Calculated properties

formula & case & theory & mean bond length from La to F [Å] & mean bond length from La to hydroxide [Å] & mean bond length from La to water [Å] & number of hydrogen bonds donated to the outer waters & number of hydrogen bonds accepted from the outer waters \\
\hline
[LaF$_4$(OH)(H$_2$O)$_2$]²⁻ anion in water & singlet capped-trigonal-prismatic complex & B3LYP-D4/C-PCM with 12 explicit outer waters & 2.422 & 2.515 & 2.748 & 5 & 11 \\